Formula & Symmetry & Functional & Remark & Result & measured \\
\hline
AsK$_{2}$O$_{5}$V & Pm & DFT (r2SCAN) & - & atomic volume 18 Å3/atom & - \\
Eu$_{3}$O$_{8}$P$_{2}$ & P-3m1 & r2SCAN+rVV10 & - & atomic volume 13 Å3/atom & - \\
N$_{2}$Na$_{2}$Si & Ibam & PBEsol, on the structure from HSE06, of the electrons alone, at long wavelengths & - & n$_{PBEsol}$ 1.924; PBEsol-calculated refractive-index anisotropy Δn 0.211 & - \\
hexagonal CuS & - & DFT (PBE) & - & density ρ 4.60 g/cc; ΔE vs. competing phases -25 meV atom⁻¹; cohesive energy E$_{c}$ 3.49 eV per atom; DOS at the Fermi level 0.30 per eV per atom & density 4.6 g/cm³ (hexagonal, 298 K), cohesive energy 670.2 kJ/mol (298.15 K, atomisation enthalpy at 298 K) \\
ZnRu2Se4S & Pca21 & DFT (r2SCAN) & - & atomic volume 18 Å3/atom & - \\
Al$_{2}$EuPt$_{2}$ & P-3m1 & DFT (r2SCAN) & - & magnetization M 0.0 μB per atom & - \\
parakeldyshite (Na$_{2}$O$_{7}$Si$_{2}$Zr) & - & DFT (r2SCAN) & - & magnetization M 0.0 μB per atom & - \\
Cd$_{5}$GdRh$_{4}$ & P4/m & DFT (r2SCAN) & - & atomic volume 18 Å3/atom & - \\
Ir$_{3}$Si$_{2}$Th & P6/mmm & DFT (r2SCAN) & - & density ρ 14.48 g/cc; ΔE vs. competing phases 197 meV atom⁻¹; cohesive energy E$_{c}$ 6.97 eV per atom; DOS at the Fermi level 0.69 per eV per atom & - \\
F$_{4}$HoLi & Pmma & r2SCAN+rVV10 & 4f levels left out & calculated E$_{gap}$ 7.9 eV & - \\
F$_{4}$H$_{3}$Na & R-3 & r2SCAN+rVV10 & - & density ρ 2.17 g/cc; ΔE vs. competing phases -5 meV atom⁻¹; cohesive energy E$_{c}$ 3.53 eV per atom & - \\
Cl$_{2}$MoPo & C2/m & r2SCAN+U+rVV10 & - & atomic volume 27 Å3/atom & - \\